Simulation summary

According to DFT (r2SCAN), the cesium lead tantalum oxide Cs2PbTa2O7 (space group Imm2, orthorhombic) has a VB1–VB2 splitting of 0.01 eV.
According to hybrid DFT (HSE06), intermetallic WRh6Pt (space group C2/m, monoclinic) has a calculated band-gap energy of 0.00 eV.
At the r²SCAN+rVV10 level, VSb2Se4 (space group C2/m, monoclinic) shows an atomic volume of 26.1 Å³/atom.
At the DFT (r2SCAN) level, the bismuth indium ruthenium oxide BiInRuO6 (space group P-31c, trigonal) shows a calculated band-gap energy of 0.00 eV.